First-principles data

Calculations on HfNi4Sb4Zr2 (I-42m) with r²SCAN yield a rms displacement at 298 K (Sb, c) of 0.069 Å and a rms displacement at 298 K (Sb, perpendicular to c) of 0.069 Å.
Calculations on In2GeTe (I-42d) with r²SCAN+rVV10 yield a rms displacement at 298 K (In, c) of 0.131 Å, a rms displacement at 298 K (In, perpendicular to c) of 0.132 Å, a rms displacement at 298 K (Ge, c) of 0.120 Å, a rms displacement at 298 K (Ge, perpendicular to c) of 0.124 Å, a rms displacement at 298 K (Te, c) of 0.118 Å and a rms displacement at 298 K (Te, perpendicular to c) of 0.116 Å.
With r²SCAN, we obtain for stannite CdCu2S4Sn (I-42m) a rms displacement at 298 K (Cu, c) of 0.140 Å, a rms displacement at 298 K (Cu, perpendicular to c) of 0.132 Å, a rms displacement at 298 K (Cd, c) of 0.128 Å, a rms displacement at 298 K (Cd, perpendicular to c) of 0.118 Å, a rms displacement at 298 K (Sn, c) of 0.095 Å and a rms displacement at 298 K (Sn, perpendicular to c) of 0.095 Å.
Calculations on Cu2O5Sr3 (Immm) with r²SCAN yield a rms displacement at 298 K (O, a) of 0.097 Å, a rms displacement at 298 K (O, b) of 0.077 Å and a rms displacement at 298 K (O, c) of 0.074 Å.
Calculations on GeNi2Si (Pmc21) with r²SCAN yield a rms displacement at 298 K (Si, a) of 0.072 Å, a rms displacement at 298 K (Si, b) of 0.077 Å and a rms displacement at 298 K (Si, c) of 0.074 Å.
Calculations on Np2Se5 (P42/nmc) with r²SCAN yield a rms displacement at 298 K (Np, c) of 0.090 Å, a rms displacement at 298 K (Np, perpendicular to c) of 0.089 Å, a rms displacement at 298 K (Se, c) of 0.100 Å and a rms displacement at 298 K (Se, perpendicular to c) of 0.091 Å.
Calculations on Bi2Ni4Sb2Zr3 (I-42m) with r²SCAN yield a rms displacement at 298 K (Sb, c) of 0.078 Å and a rms displacement at 298 K (Sb, perpendicular to c) of 0.064 Å.
With r²SCAN, we obtain for CrCuGeS4 (Imma) a rms displacement at 298 K (Ge, a) of 0.091 Å, a rms displacement at 298 K (Ge, b) of 0.079 Å, a rms displacement at 298 K (Ge, c) of 0.077 Å, a rms displacement at 298 K (S, a) of 0.076 Å, a rms displacement at 298 K (S, b) of 0.076 Å and a rms displacement at 298 K (S, c) of 0.075 Å.
Calculations on Ga2O6Sr3 (I4/mmm) with r²SCAN yield a rms displacement at 298 K (Sr, c) of 0.071 Å, a rms displacement at 298 K (Sr, perpendicular to c) of 0.078 Å, a rms displacement at 298 K (Ga, c) of 0.063 Å, a rms displacement at 298 K (Ga, perpendicular to c) of 0.063 Å, a rms displacement at 298 K (O, c) of 0.090 Å and a rms displacement at 298 K (O, perpendicular to c) of 0.088 Å.
Calculations on F7LiSb2 (Pnma) with r²SCAN+rVV10 yield a rms displacement at 298 K (F, a) of 0.162 Å, a rms displacement at 298 K (F, b) of 0.132 Å and a rms displacement at 298 K (F, c) of 0.158 Å.
Calculations on CdCsLaTe3 (Cmcm) with r²SCAN+rVV10 yield a rms displacement at 298 K (Cd, a) of 0.131 Å, a rms displacement at 298 K (Cd, b) of 0.158 Å, a rms displacement at 298 K (Cd, c) of 0.124 Å, a rms displacement at 298 K (Te, a) of 0.118 Å, a rms displacement at 298 K (Te, b) of 0.135 Å and a rms displacement at 298 K (Te, c) of 0.126 Å.
Calculations on NaLiBeF4 (Pnma) with r²SCAN yield a rms displacement at 298 K (Be, a) of 0.109 Å, a rms displacement at 298 K (Be, b) of 0.106 Å, a rms displacement at 298 K (Be, c) of 0.091 Å, a rms displacement at 298 K (F, a) of 0.119 Å, a rms displacement at 298 K (F, b) of 0.118 Å and a rms displacement at 298 K (F, c) of 0.107 Å.
Calculations on LaPt (Cmcm) with r²SCAN yield a rms displacement at 298 K (La, a) of 0.098 Å, a rms displacement at 298 K (La, b) of 0.099 Å, a rms displacement at 298 K (La, c) of 0.103 Å, a rms displacement at 298 K (Pt, a) of 0.109 Å, a rms displacement at 298 K (Pt, b) of 0.108 Å and a rms displacement at 298 K (Pt, c) of 0.102 Å.
With r²SCAN, we obtain for Lu (P63/mmc) a rms displacement at 298 K (Lu, c) of 0.091 Å and a rms displacement at 298 K (Lu, perpendicular to c) of 0.088 Å.
Calculations on Y2NBr2Cl (C2/m) with r²SCAN+rVV10 yield a rms displacement at 298 K (Y, a) of 0.101 Å, a rms displacement at 298 K (Y, b) of 0.081 Å, a rms displacement at 298 K (Y, c) of 0.093 Å, a rms displacement at 298 K (N, a) of 0.104 Å, a rms displacement at 298 K (N, b) of 0.088 Å and a rms displacement at 298 K (N, c) of 0.093 Å.
Calculations on EuFe4Al8 (I4/mmm) with r²SCAN yield a rms displacement at 298 K (Eu, c) of 0.074 Å, a rms displacement at 298 K (Eu, perpendicular to c) of 0.068 Å, a rms displacement at 298 K (Fe, c) of 0.064 Å, a rms displacement at 298 K (Fe, perpendicular to c) of 0.067 Å, a rms displacement at 298 K (Al, c) of 0.079 Å and a rms displacement at 298 K (Al, perpendicular to c) of 0.076 Å.
Calculations on stannite Cu2S4SiZn with r²SCAN yield a rms displacement at 298 K (S, c) of 0.088 Å and a rms displacement at 298 K (S, perpendicular to c) of 0.088 Å.
Calculations on Rb2S5Th2 (Cmce) with r²SCAN+rVV10 yield a rms displacement at 298 K (Rb, a) of 0.108 Å, a rms displacement at 298 K (Rb, b) of 0.143 Å, a rms displacement at 298 K (Rb, c) of 0.142 Å, a rms displacement at 298 K (Th, a) of 0.099 Å, a rms displacement at 298 K (Th, b) of 0.083 Å and a rms displacement at 298 K (Th, c) of 0.082 Å.
With r²SCAN, we obtain for CuGeP3Si (Cm) a rms displacement at 298 K (Si, a) of 0.076 Å, a rms displacement at 298 K (Si, b) of 0.078 Å, a rms displacement at 298 K (Si, c) of 0.077 Å, a rms displacement at 298 K (P, a) of 0.077 Å, a rms displacement at 298 K (P, b) of 0.079 Å and a rms displacement at 298 K (P, c) of 0.077 Å.
Calculations on Ca3N2 (R-3c) with r²SCAN yield a rms displacement at 298 K (Ca, c) of 0.089 Å, a rms displacement at 298 K (Ca, perpendicular to c) of 0.086 Å, a rms displacement at 298 K (N, c) of 0.093 Å and a rms displacement at 298 K (N, perpendicular to c) of 0.090 Å.
Calculations on Cs2LiInCl6 (R-3m) with r²SCAN+rVV10 yield a rms displacement at 298 K (Cs, c) of 0.159 Å, a rms displacement at 298 K (Cs, perpendicular to c) of 0.146 Å, a rms displacement at 298 K (Li, c) of 0.155 Å, a rms displacement at 298 K (Li, perpendicular to c) of 0.188 Å, a rms displacement at 298 K (In, c) of 0.107 Å and a rms displacement at 298 K (In, perpendicular to c) of 0.115 Å.
With r²SCAN, we obtain for La2S6ScY (P21/c) a rms displacement at 298 K (Sc, a) of 0.093 Å, a rms displacement at 298 K (Sc, b) of 0.086 Å, a rms displacement at 298 K (Sc, c) of 0.087 Å, a rms displacement at 298 K (S, a) of 0.105 Å, a rms displacement at 298 K (S, b) of 0.096 Å and a rms displacement at 298 K (S, c) of 0.107 Å.
Calculations on HfO2 (Pbca) with r²SCAN yield a rms displacement at 298 K (Hf, a) of 0.051 Å, a rms displacement at 298 K (Hf, b) of 0.052 Å, a rms displacement at 298 K (Hf, c) of 0.052 Å, a rms displacement at 298 K (O, a) of 0.072 Å, a rms displacement at 298 K (O, b) of 0.071 Å and a rms displacement at 298 K (O, c) of 0.066 Å.
With r²SCAN, we obtain for dehydrated dioptase (CuO3Si) a rms displacement at 298 K (Cu, c) of 0.077 Å, a rms displacement at 298 K (Cu, perpendicular to c) of 0.085 Å, a rms displacement at 298 K (Si, c) of 0.074 Å, a rms displacement at 298 K (Si, perpendicular to c) of 0.073 Å, a rms displacement at 298 K (O, c) of 0.090 Å and a rms displacement at 298 K (O, perpendicular to c) of 0.096 Å.